Calculated properties

formula & system & theory & remark & result \\
\hline
the reaction CH3CHCHC* → CH2CHCHC* + H* on Mo/Si-terminated tetragonal MoSi2(110) & - & optB88-vdW//rev-vdW-DF2 & the same calculation in rev-vdW-DF2 missed its lab check & activation barrier from the adsorbed reactant 1.16 eV \\
solid Sr(C17H29)2(thf) (C17H29 has SMILES CC(C)(C)c1cc(C(C)(C)C)[c-](C(C)(C)C)c1) & hypothetical P21/c molecular crystal with 4 formula units in the primitive cell, packing taken from the Ba analog & r2SCAN+rVV10//rev-vdW-DF2 & the same calculation in rev-vdW-DF2 missed its lab check on differences between like compounds & static sublimation energy (no vibrations) 175.0 kJ/mol; sublimation enthalpy at 298 K (estimated as the static energy minus 2RT) 170.0 kJ/mol \\
Sb₂Te₃ & Te recoil, tetradymite structure, recoil atom with 3 Sb bonds, 140-atom supercell at 0 K, r2SCAN+rVV10 equilibrium lattice, kicked along [-1 0.34 0.66 -0.45], 100° off the nearest bond, line of flight 1.7 Å from the Te atom 3.5 Å ahead, one trajectory, recoil energy 17.2 eV & r2SCAN molecular dynamics & - & kinetic energy of the struck atom (at 7.4 fs) 16.93 eV; kinetic energy of the struck atom (at 11.86 fs) 16.59 eV; kinetic energy of the struck atom (at 16.37 fs) 16.17 eV; kinetic energy of the struck atom (at 23.24 fs) 15.42 eV; kinetic energy of the struck atom (at 35.16 fs) 13.42 eV; kinetic energy of the struck atom (at 51.6 fs) 7.87 eV \\
a shorted capacitor of polar (Pca21) Hf0.5Zr0.5O2 (001) between N-ended TiN(111) electrodes & 8 cation planes thick, ordered alloy, rock-salt TiN strained to fit the film, abrupt single-domain model, polarization counted from cubic fluorite, with 1 O added for each outermost cation at its top interface, polarized toward the top interface & r2SCAN+rVV10 & not checked against measurements; an electrode reconstructed & out-of-plane polarization in the film's middle as a share of the bulk's 102 % \\
gaseous RhMeF2 & name: difluoro(methyl)rhodium & binary-encounter-Bethe (BEB) theory on Hartree-Fock orbitals with an ωB97M-V threshold & not checked against measurements & electron-impact ionization rate coefficient (Maxwellian electrons, kT = 2 eV) 6.3e-17 m³/s; electron-impact ionization rate coefficient (Maxwellian electrons, kT = 3 eV) 7.1e-16 m³/s \\
reaction Rh(C2H4)2(acac)(g) + 3/14 CH3OH(g) → Rh(s) + 5/7 Hacac(g) + 17/7 C2H4(g) + 3/14 HCHO(g) + 4/7 CO(g) & Hacac: acetylacetone (enol), acac: acetylacetonate & ωB97M-V with measured sublimation enthalpies & this method missed its lab check & reaction enthalpy at 298 K 0.31 eV \\
Al substituted at the W position in non-crystalline W₂N & mean across local environments, one per site & PBEsol on r2SCAN geometries & not checked against measurements; a learned potential made the glass; sites were chosen for an easy hop of the host's atom & binding energy to a neighbouring W vacancy (positive if they attract) -0.02 eV \\
equilibrium between [Y(C₂HO₄)(H₂O)₆]²⁺ + H₂O and [Y(C₂O₄)(H₂O)₇]⁺ + H⁺ in water & ligand, in any protonation state: oxalate & ωB97M-V/SMD//B3LYP-D4 with no outer waters and a literature proton hydration energy & this method missed its lab check; the method's mean absolute error on like measurements is 4.1 log units & pKa at 25 °C -0.1; standard Gibbs energy of reaction at 25 °C -0.6 kJ/mol \\